DFT results

| compound | space group | system | functional | result |
|---|---|---|---|---|
| HfZrNbTe6 | P3m1, No. 156 | - | HSE12+SOC | average DOS within approximately ±0.2 eV of the Fermi level 0.315 states/eV per atom |
| HfPtS2 | R-3m, No. 166 | - | PBEsol | average DOS within approximately ±0.2 eV of the Fermi level 0.625 states/eV per atom; average band velocity magnitude at EF 4.015 10⁵ m/s; Drude plasma energy ħω_p averaged over directions 4.369 eV; bare in-plane plasma frequency ωp,ab 3.989 eV; ωp ∥ c 5.043 eV; bulk resistivity × MFP, directional mean 13.13 10⁻¹⁶ Ω m² |
| ScPdZnSn | F-43m, No. 216 | - | MS-PBEl | average DOS within approximately ±0.2 eV of the Fermi level 0.432 states/eV per atom; average band velocity magnitude at EF 6.580 10⁵ m/s |
| Ni2AuSn2 | P3m1 | - | LDA | average DOS within approximately ±0.2 eV of the Fermi level 0.390 states/eV per atom |
| ZrV3N4 | I4/mmm, No. 139 | - | HSE06 | average DOS within approximately ±0.2 eV of the Fermi level 0.608 states/eV per atom |
| BaPd2P4 | I4/mmm | on the lattice of BaNi2P4 | LAK | average DOS within approximately ±0.2 eV of the Fermi level 0.249 states/eV per atom |
| In2Ga3P3Bi2 | R3m | on the lattice of In2Ga3As3Bi2 | r²SCAN | average DOS within approximately ±0.2 eV of the Fermi level 0.128 states/eV per atom |
| V3S2 | I4/mmm, No. 139 | - | vdW-DF3-opt2 | average DOS within approximately ±0.2 eV of the Fermi level 0.689 states/eV per atom |